{"formula": "Fr4ZnAsP", "sg": "R3m, #160", "xc": "SCAN", "remark": "doubtful: it includes the strain energy of another functional's geometry", "Fr4ZnP2–Fr4ZnAs2 mixing energy (R-3m endmembers as reference) [meV/atom]": 0.656}